First-principles data

Q: What does r2SCAN give for Zn₂SnO₄ (P₄₁₂₂) with 12.5% of the Sn sites occupied by Sb (1.5×10²¹ cm⁻³) (periodic array of neutral dopants, at the undoped r2SCAN lattice, site symmetry 2) (remark: not checked against measurements)?
A: The average distance from Sb to its nearest neighbors is 2.018 Å, the shortest Sb nearest-neighbor distance is 1.982 Å, the maximum nearest-neighbor (NN) distance d_max of Sb is 2.049 Å, the magnitude of the Sb off-centring from the lattice site is 0.01 Å and the average bond length of the replaced host atom before doping is 2.076 Å.